DFT results

With linear response in PBEsol, we obtain for Ba1 Cd2 Pt1 [Cmcm] a total EPC strength of 0.40.

With r2SCAN+rVV10, we obtain for Br4 Cs1 H2 Rb1 [C2/m] a density of 3.20 g/cm3, an energy relative to competing phases of 31 meV per atom and an E_coh of 2.67 eV atom⁻¹.

With r2SCAN, we obtain for V1 W1 [P4/nmm] a ρ(300 K) of 9.4 μΩ·cm.

With r2SCAN+rVV10, we obtain for K2ZnSn [Cmcm] a cell volume per atom of 34.6 A^3/atom.

Calculations on Ga5 Zr1 [Cmmm] with r2SCAN yield a density of 7.03 g/cm3 and a total density of states (TDOS) at E_F of 0.405 per eV per atom.

With r2SCAN, we obtain for Ca4SnS5 [I4/mmm] an electron band mass of 0.16 mₑ.

Calculations on Ga1 Mg1 Pt2 [P4/mmm] with r2SCAN yield a density of 13.46 g/cm3, an energy relative to competing phases of 5 meV per atom, an E_coh of 4.79 eV atom⁻¹ and a total density of states (TDOS) at E_F of 0.20 per eV per atom.

With r2SCAN, we obtain for Ac3Te4 [I-43d] a ΔE_f of -1.87 eV atom⁻¹.